Relaxed structures from a DFT study of these cases:
- the reaction Sc(NH2)* + F* + NH3(g) → Sc(NH2)2* + HF(g) at a top Sc atom (originally bonded to 5 F) on ScF3(100) at its fivefold site
- the reaction Sc(NH2)2* + F* → Sc vacancy + ScF(NH2)2(g) at a top Sc atom (originally bonded to 5 F) on ScF3(100) at its fivefold site
- the reaction Sc* + 3 F* → Sc vacancy + ScF3(g) at a top Sc atom (originally bonded to 5 F) on ScF3(100) at its fivefold site
- the reaction Sc* + 3 F* + 2 NH3(g) → Sc vacancy + ScF(NH2)2(g) + 2 HF(g) at a top Sc atom (originally bonded to 5 F) on ScF3(100) at its fivefold site
- the etch reaction ScF3(s) + 2 NH3(g) → ScF(NH2)2(g) + 2 HF(g) of bulk ScF3 (Pm-3m)
- a top Sc atom (originally bonded to 5 F) carrying 1 NH2 (the surface has 1 F fewer) on ScF3(100) at its fivefold site
- a top Sc atom (originally bonded to 5 F) carrying 2 NH2 (the surface has 2 F fewer) on ScF3(100) at its fivefold site

They can include metastable forms and reference structures, such as a clean host or a free molecule. Learned potentials proposed many of the starting structures, and made any amorphous part.

A slab (88 F, 4 H, 2 N and 30 Sc atoms), relaxed in r2SCAN+rVV10 with the first 35 atoms held:
124
Lattice="12.7155 0 0 0 12.7155 0 0 0 32.5" pbc="T T F"
F 8.837 1.39 6.002
F 1.21 3.934 6.002
F 6.298 6.477 6
F 11.379 9.02 6.001
F 3.749 11.561 6.002
Sc 8.912 1.263 7.825
Sc 1.282 3.806 7.824
Sc 6.368 6.349 7.822
Sc 11.455 8.892 7.823
Sc 3.825 11.435 7.824
F 10.866 0.598 7.906
F 0.639 1.844 7.917
F 3.237 3.141 7.907
F 5.725 4.387 7.915
F 8.323 5.684 7.906
F 10.812 6.931 7.918
F 0.694 8.227 7.903
F 3.183 9.474 7.919
F 5.78 10.771 7.904
F 8.268 12.017 7.918
F 4.487 0.663 8.087
F 6.963 1.904 8.101
F 9.573 3.205 8.089
F 12.049 4.447 8.099
F 1.943 5.748 8.091
F 4.419 6.989 8.096
F 7.029 8.292 8.088
F 9.506 9.533 8.1
F 12.117 10.835 8.087
F 1.877 12.076 8.102
Sc 0.005 0.001 8.293
Sc 5.091 2.544 8.293
Sc 10.177 5.087 8.293
Sc 2.548 7.63 8.292
Sc 7.634 10.173 8.293
F 8.965 1.167 9.986
F 1.365 3.691 9.984
F 6.419 6.223 9.976
F 11.521 8.798 9.973
F 3.938 11.316 9.974
F 12.629 0.144 10.198
F 4.967 2.689 10.21
F 10.092 5.22 10.206
F 2.468 7.743 10.211
F 7.527 10.317 10.204
F 1.933 12.173 11.804
F 7.015 2.006 11.896
Sc 1.294 3.803 11.937
Sc 6.374 6.353 11.928
F 7.085 8.238 11.943
Sc 11.444 8.895 11.924
Sc 3.807 11.452 11.922
F 4.546 0.612 12.044
Sc 8.908 1.266 11.969
F 9.663 3.153 12.032
F 12.128 4.541 11.969
F 4.483 7.082 12.017
F 9.556 9.615 11.994
F 12.168 10.778 12.03
F 10.791 0.519 12.124
F 2.019 5.689 12.056
F 0.558 1.934 12.217
F 5.641 4.492 12.224
F 8.245 5.628 12.218
F 10.735 7.027 12.161
F 0.604 8.177 12.208
F 3.092 9.576 12.184
F 8.189 12.092 12.204
Sc 0.016 12.707 12.234
Sc 5.118 2.539 12.275
F 3.161 3.087 12.262
Sc 10.195 5.077 12.261
Sc 2.552 7.632 12.271
Sc 7.62 10.167 12.254
F 5.673 10.726 12.256
F 8.692 1.446 13.972
F 1.161 3.908 14.007
F 6.333 6.548 13.999
F 11.356 9.014 14.005
F 3.588 11.619 13.997
F 0.549 12.421 14.129
F 5.288 2.418 14.236
F 10.345 5.075 14.216
F 2.61 7.582 14.234
F 7.655 9.934 14.203
F 11.065 0.67 14.814
F 8.526 11.989 15.847
Sc 9.27 1.154 15.881
Sc 1.361 3.816 15.91
Sc 6.415 6.389 15.909
Sc 11.431 8.913 15.916
Sc 3.706 11.517 15.912
Sc 12.544 0.076 16.025
F 3.206 3.147 16.008
F 5.621 10.858 16.031
F 9.795 3.092 16.088
F 5.87 4.489 16.147
F 8.301 5.755 16.062
F 0.611 8.338 16.14
F 0.633 1.942 16.236
F 1.982 5.672 16.229
F 10.905 7.032 16.22
F 3.168 9.625 16.183
F 4.462 0.59 16.298
Sc 10.252 5.059 16.341
F 4.538 6.986 16.262
F 9.57 9.457 16.338
Sc 7.607 10.217 16.298
F 12.007 10.827 16.263
Sc 5.26 2.513 16.369
F 12.242 4.468 16.367
Sc 2.573 7.649 16.366
F 7.003 8.231 16.391
F 1.841 12.127 16.448
N 7.339 1.737 16.806
N 10.885 0.578 17.378
H 7.078 0.928 17.379
H 7.592 2.441 17.505
H 11.066 1.365 17.998
H 10.586 12.534 17.987
F 7.553 10.63 18.092
F 4.902 2.734 18.164
F 10.024 5.021 18.167
F 2.492 7.706 18.196

A slab (88 F, 4 H, 2 N and 30 Sc atoms), relaxed in r2SCAN+rVV10 with the first 35 atoms held:
124
Lattice="12.7155 0 0 0 12.7155 0 0 0 32.5" pbc="T T F"
F 8.837 1.39 6.002
F 1.21 3.934 6.002
F 6.298 6.477 6
F 11.379 9.02 6.001
F 3.749 11.561 6.002
Sc 8.912 1.263 7.825
Sc 1.282 3.806 7.824
Sc 6.368 6.349 7.822
Sc 11.455 8.892 7.823
Sc 3.825 11.435 7.824
F 10.866 0.598 7.906
F 0.639 1.844 7.917
F 3.237 3.141 7.907
F 5.725 4.387 7.915
F 8.323 5.684 7.906
F 10.812 6.931 7.918
F 0.694 8.227 7.903
F 3.183 9.474 7.919
F 5.78 10.771 7.904
F 8.268 12.017 7.918
F 4.487 0.663 8.087
F 6.963 1.904 8.101
F 9.573 3.205 8.089
F 12.049 4.447 8.099
F 1.943 5.748 8.091
F 4.419 6.989 8.096
F 7.029 8.292 8.088
F 9.506 9.533 8.1
F 12.117 10.835 8.087
F 1.877 12.076 8.102
Sc 0.005 0.001 8.293
Sc 5.091 2.544 8.293
Sc 10.177 5.087 8.293
Sc 2.548 7.63 8.292
Sc 7.634 10.173 8.293
F 8.999 1.212 9.986
F 1.354 3.714 9.974
F 6.455 6.286 9.985
F 11.556 8.886 9.971
F 3.915 11.329 9.978
F 12.611 0.086 10.209
F 4.987 2.667 10.204
F 10.043 5.13 10.202
F 2.471 7.747 10.213
F 7.512 10.195 10.211
Sc 1.287 3.807 11.925
Sc 6.379 6.367 11.94
F 10.785 7 11.885
Sc 11.447 8.886 11.925
Sc 3.827 11.448 11.93
F 1.918 12.095 11.924
F 4.493 0.637 12.037
Sc 8.915 1.27 11.97
F 7.008 1.97 11.984
F 12.093 4.463 11.986
F 1.945 5.717 12.049
F 4.47 7.034 12.017
F 9.549 9.567 12.027
F 8.243 12.078 11.976
F 9.602 3.179 12.071
F 5.702 4.48 12.14
F 7.041 8.267 12.138
F 12.109 10.787 12.146
F 10.824 0.617 12.238
F 0.638 1.912 12.153
F 3.174 3.164 12.21
Sc 10.193 5.095 12.242
F 0.629 8.242 12.225
F 3.166 9.553 12.196
Sc 5.106 2.554 12.261
F 8.267 5.695 12.259
Sc 2.553 7.632 12.277
Sc 7.645 10.199 12.282
F 5.708 10.786 12.252
Sc 0.017 12.707 12.261
F 8.708 1.097 13.975
F 1.166 3.891 14.006
F 6.284 6.402 14.012
F 11.273 8.74 14.008
F 3.67 11.595 14.002
F 10.542 5.588 14.139
F 5.127 2.529 14.218
F 2.61 7.54 14.242
F 7.77 10.311 14.247
F 0.243 12.634 14.21
F 9.432 3.464 14.82
F 10.915 0.902 15.808
Sc 9.029 1.641 15.885
Sc 1.271 3.816 15.917
Sc 6.369 6.46 15.922
Sc 11.381 8.793 15.925
Sc 3.795 11.508 15.915
Sc 10.103 4.911 16.031
F 3.155 3.258 16.124
F 0.561 8.234 16.131
F 7.037 8.297 16.08
F 3.201 9.611 16.138
F 12.033 10.701 16.102
F 5.694 10.943 16.123
F 4.437 0.653 16.229
F 7.091 2.136 16.173
F 5.723 4.594 16.213
F 0.736 1.937 16.272
Sc 5.123 2.617 16.345
F 12.068 4.368 16.272
F 1.859 5.681 16.287
F 8.24 5.725 16.258
F 4.514 7.046 16.312
F 9.588 9.536 16.325
Sc 12.678 12.694 16.299
F 10.767 6.925 16.446
Sc 2.537 7.655 16.374
Sc 7.671 10.344 16.383
F 1.945 12.071 16.411
N 8.477 12.416 16.799
H 9.302 12.144 17.342
N 9.641 3.239 17.378
H 7.797 12.662 17.524
H 10.416 2.938 17.966
H 8.866 3.408 18.018
F 12.252 0.001 18.092
F 5.097 2.62 18.185
F 2.449 7.747 18.202
F 7.43 10.046 18.186

A slab (88 F, 4 H, 2 N and 30 Sc atoms), relaxed in r2SCAN+rVV10 with the first 35 atoms held:
124
Lattice="12.7155 0 0 0 12.7155 0 0 0 32.5" pbc="T T F"
F 8.837 1.39 6.002
F 1.21 3.934 6.002
F 6.298 6.477 6
F 11.379 9.02 6.001
F 3.749 11.561 6.002
Sc 8.912 1.263 7.825
Sc 1.282 3.806 7.824
Sc 6.368 6.349 7.822
Sc 11.455 8.892 7.823
Sc 3.825 11.435 7.824
F 10.866 0.598 7.906
F 0.639 1.844 7.917
F 3.237 3.141 7.907
F 5.725 4.387 7.915
F 8.323 5.684 7.906
F 10.812 6.931 7.918
F 0.694 8.227 7.903
F 3.183 9.474 7.919
F 5.78 10.771 7.904
F 8.268 12.017 7.918
F 4.487 0.663 8.087
F 6.963 1.904 8.101
F 9.573 3.205 8.089
F 12.049 4.447 8.099
F 1.943 5.748 8.091
F 4.419 6.989 8.096
F 7.029 8.292 8.088
F 9.506 9.533 8.1
F 12.117 10.835 8.087
F 1.877 12.076 8.102
Sc 0.005 0.001 8.293
Sc 5.091 2.544 8.293
Sc 10.177 5.087 8.293
Sc 2.548 7.63 8.292
Sc 7.634 10.173 8.293
F 8.986 1.163 9.968
F 1.318 3.694 9.974
F 6.446 6.288 9.972
F 11.506 8.749 9.973
F 3.92 11.317 9.974
F 12.634 0.182 10.199
F 5.001 2.64 10.201
F 10.135 5.245 10.216
F 2.467 7.769 10.208
F 7.53 10.245 10.218
Sc 8.92 1.272 11.931
Sc 1.283 3.805 11.927
Sc 6.368 6.353 11.927
Sc 11.451 8.894 11.924
F 12.114 10.804 11.918
Sc 3.826 11.435 11.925
F 1.924 12.104 11.908
F 4.496 0.62 12.034
F 7.001 1.929 11.993
F 9.578 3.183 11.955
F 12.096 4.477 12.049
F 1.943 5.715 11.989
F 4.462 7.023 11.991
F 9.536 9.534 11.995
F 5.715 4.451 12.1
F 7.019 8.261 12.148
F 8.259 12.088 12.112
F 10.816 0.604 12.227
F 0.624 1.917 12.229
F 3.171 3.146 12.155
F 8.268 5.713 12.2
F 0.626 8.236 12.215
F 3.166 9.544 12.198
Sc 0.019 12.701 12.246
Sc 5.097 2.538 12.259
Sc 10.181 5.077 12.287
F 10.807 7.002 12.281
Sc 2.55 7.621 12.27
Sc 7.643 10.183 12.292
F 5.714 10.779 12.253
F 8.818 1.397 13.96
F 1.29 3.962 13.997
F 6.235 6.306 13.983
F 11.404 9.174 13.973
F 3.67 11.579 13.992
F 5.057 2.519 14.217
F 10.167 4.826 14.245
F 2.611 7.509 14.229
F 0.218 12.491 14.185
F 7.788 10.282 14.258
F 10.838 0.621 15.755
F 10.842 7.025 15.815
Sc 8.944 1.279 15.922
Sc 1.3 3.816 15.909
Sc 6.362 6.347 15.895
Sc 11.448 8.902 15.873
Sc 3.803 11.453 15.903
F 0.71 1.92 16.028
F 7.043 8.191 15.957
F 7.033 1.891 16.056
F 0.601 8.27 16.125
F 3.228 9.565 16.102
F 5.704 10.882 16.105
F 4.418 0.592 16.237
F 5.723 4.486 16.205
F 8.21 5.649 16.181
F 3.148 3.188 16.27
F 12.148 4.376 16.287
F 1.913 5.668 16.286
F 4.525 6.985 16.303
F 9.611 9.506 16.347
F 12.08 10.75 16.305
Sc 0.003 12.707 16.291
Sc 5.114 2.53 16.36
Sc 10.199 5.098 16.376
Sc 2.558 7.627 16.376
Sc 7.634 10.153 16.398
F 1.963 12.034 16.407
N 8.412 12.193 16.942
N 9.583 3.019 16.978
H 9.221 11.912 17.501
H 10.387 2.757 17.553
H 7.705 12.438 17.64
H 8.856 3.252 17.659
F 12.339 0.295 18.069
F 10.32 5.646 18.129
F 5.277 2.486 18.189
F 2.488 7.752 18.199
F 7.323 9.788 18.175

A slab (88 F, 4 H, 2 N and 30 Sc atoms), relaxed in r2SCAN+rVV10 with the first 35 atoms held:
124
Lattice="12.7155 0 0 0 12.7155 0 0 0 32.5" pbc="T T F"
F 8.837 1.39 6.002
F 1.21 3.934 6.002
F 6.298 6.477 6
F 11.379 9.02 6.001
F 3.749 11.561 6.002
Sc 8.912 1.263 7.825
Sc 1.282 3.806 7.824
Sc 6.368 6.349 7.822
Sc 11.455 8.892 7.823
Sc 3.825 11.435 7.824
F 10.866 0.598 7.906
F 0.639 1.844 7.917
F 3.237 3.141 7.907
F 5.725 4.387 7.915
F 8.323 5.684 7.906
F 10.812 6.931 7.918
F 0.694 8.227 7.903
F 3.183 9.474 7.919
F 5.78 10.771 7.904
F 8.268 12.017 7.918
F 4.487 0.663 8.087
F 6.963 1.904 8.101
F 9.573 3.205 8.089
F 12.049 4.447 8.099
F 1.943 5.748 8.091
F 4.419 6.989 8.096
F 7.029 8.292 8.088
F 9.506 9.533 8.1
F 12.117 10.835 8.087
F 1.877 12.076 8.102
Sc 0.005 0.001 8.293
Sc 5.091 2.544 8.293
Sc 10.177 5.087 8.293
Sc 2.548 7.63 8.292
Sc 7.634 10.173 8.293
F 8.976 1.112 9.952
F 1.343 3.708 9.972
F 6.456 6.293 9.977
F 11.574 8.904 9.96
F 3.918 11.334 9.98
F 12.618 0.096 10.211
F 4.994 2.655 10.205
F 10.09 5.144 10.213
F 2.457 7.756 10.212
F 7.521 10.242 10.217
F 9.619 3.168 11.807
F 10.716 7.013 11.817
Sc 8.931 1.3 11.904
Sc 1.279 3.798 11.919
Sc 6.383 6.376 11.924
Sc 11.433 8.858 11.907
Sc 3.827 11.446 11.928
F 1.921 12.094 11.936
F 7.009 1.96 11.98
F 1.941 5.71 12.039
F 4.465 7.034 11.984
F 9.545 9.588 12.018
F 4.494 0.637 12.061
F 12.088 4.425 12.053
F 5.72 4.48 12.121
F 7.026 8.285 12.147
F 12.112 10.777 12.122
F 8.243 12.109 12.084
F 10.818 0.607 12.24
F 0.645 1.899 12.171
F 3.179 3.161 12.181
F 0.616 8.216 12.238
F 3.163 9.551 12.198
Sc 5.109 2.56 12.255
Sc 10.187 5.074 12.339
F 8.271 5.742 12.276
Sc 2.548 7.625 12.268
Sc 7.649 10.213 12.283
F 5.708 10.79 12.255
Sc 0.012 12.69 12.258
F 8.79 1.324 13.946
F 1.257 3.88 14.005
F 6.212 6.399 13.994
F 11.272 8.845 13.995
F 3.68 11.583 14.008
F 10.95 5.976 14.068
F 5.115 2.574 14.222
F 9.555 4.073 14.172
F 2.643 7.535 14.236
F 0.245 12.626 14.217
F 7.756 10.311 14.262
Sc 10.205 5.124 15.743
F 10.899 0.826 15.796
Sc 9 1.482 15.879
Sc 1.299 3.841 15.909
Sc 6.374 6.444 15.89
Sc 11.417 8.849 15.9
Sc 3.811 11.51 15.914
F 7.087 2.05 16.108
F 8.304 5.821 16.074
F 0.589 8.26 16.087
F 7.013 8.294 16.07
F 3.232 9.614 16.136
F 4.433 0.663 16.206
F 3.178 3.276 16.201
F 12.101 4.441 16.173
F 12.064 10.734 16.153
F 5.71 10.961 16.165
Sc 12.713 0.001 16.304
F 0.721 1.969 16.259
Sc 5.136 2.609 16.345
F 5.81 4.571 16.263
F 1.881 5.698 16.296
F 4.524 7.021 16.32
F 9.603 9.56 16.306
Sc 2.555 7.665 16.36
Sc 7.663 10.285 16.39
F 1.968 12.082 16.428
F 10.785 7.011 16.476
N 9.628 3.312 16.927
N 8.475 12.359 16.858
H 9.292 12.07 17.402
H 10.401 3.074 17.548
H 8.853 3.562 17.542
H 7.782 12.596 17.573
F 12.269 0.073 18.093
F 5.215 2.541 18.183
F 2.446 7.771 18.188
F 7.458 9.987 18.199

A molecule (1 F, 4 H, 2 N and 1 Sc atoms), relaxed in r2SCAN+rVV10:
8
pbc="F F F"
Sc 0.116 -0.251 0.627
F 0.43 -0.932 2.327
N -1.453 0.923 0.279
H -2.155 1.223 0.944
H -1.701 1.338 -0.612
N 1.342 -0.682 -0.88
H 2.172 -1.261 -0.85
H 1.249 -0.358 -1.836
